First-principles data

Crystal	System	Method	Remark	Result
layered hexagonal (held flat) GaN with Sr on 8.33% of the cation sites and Si on 8.33% of the cation sites	stress-free, one quasi-random Ga40Sr4Si4N48 cell	HSE06 on r²SCAN+rVV10 geometries	this method missed its lab check	calculated band gap (counting any defect levels) 2.4 eV
monoclinic hafnium(IV) oxide	(N_O–N_O) defect complex, on the O site with 4 Hf neighbours at a mean 2.20 Å and the O site with 4 Hf neighbours at a mean 2.20 Å, net spin 1 μB at charge -1 and 0 μB at charge -2, in a metastable form at charge -2	HSE06 + one-dimensional multiphonon theory	one charge is never the lowest (negative U); the pair isn't bound at some charges; the host also self-traps holes; from an extrapolated curve; other routes probably dominate; depends on where the coupling is taken; such values missed their lab check badly, and real capture can be far faster	direct multiphonon capture cross-section at 300 K (hole capture at charge -2) 1.2e-19 cm²; direct multiphonon capture cross-section at 150 K (hole capture at charge -2) 7.6e-20 cm²; direct multiphonon capture cross-section at 450 K (hole capture at charge -2) 2.5e-19 cm²; direct multiphonon capture coefficient at 300 K (hole capture at charge -2) 7.7e-13 cm³/s; activation energy of the capture cross-section near 300 K (hole capture at charge -2) 0.04 eV